Computed values

## Y/P co-substituted rutile TiO2 (1 Y and 1 P per 16 f.u., each replacing one Ti), energetically preferred among sampled configurations, mechanically free, P1 structure
DFT-PBEsol results
remark: not checked against measurements; the rutile cell can't hold a distortion that may lower it
lowest optical phonon frequency at q = 0 (48-atom cell, no non-analytic correction): 50 cm⁻¹
highest Γ-point optical phonon frequency (48-atom cell, without LO-TO splitting): 1045 cm⁻¹

## coherent periodic TiO2/HfO2 multilayer in the anatase structure with (001)-oriented layers, C2/c phase, 2/1 cation-layer periodicity, no external stress
DFT-PBEsol results
remark: not checked against measurements
lowest optical phonon frequency at q = 0 (36-atom cell, no non-analytic correction): 40 cm⁻¹
highest Γ-point optical phonon frequency (36-atom cell, without LO-TO splitting): 864 cm⁻¹